* amorphous SiO2 film on amorphous InGaZnO4, O vacancy with added Cl (charge +1; 0.6 Å into the amorphous InGaZnO4 from the interface; nearest its centre are Cl at 0.0 Å, Si at 2.1 Å and Ga at 2.6 Å) in a stack: PBEsol on HSE06 geometries (remark: atoms' shifts narrowly missed their lab check; one small model of the interface; includes a wider rearrangement of the stack) initial-state Si 2p binding-energy shift caused by the defect (one atom 2.1 Å from the defect's centre) 0.70 eV, initial-state Ga 2p binding-energy shift caused by the defect (one atom 2.6 Å from the defect's centre) 0.16 eV, initial-state O 1s binding-energy shift caused by the defect (one atom 2.9 Å from the defect's centre, the lower in value of 2 sorts there) 0.35 eV, initial-state O 1s binding-energy shift caused by the defect (mean over 2 atoms 2.9 Å from the defect's centre, the higher in value of 2 sorts there) 0.48 eV, initial-state In 3d binding-energy shift caused by the defect (one atom 2.9 Å from the defect's centre) 0.41 eV, initial-state O 1s binding-energy shift caused by the defect (mean over 2 atoms 3.0 Å from the defect's centre) 0.35 eV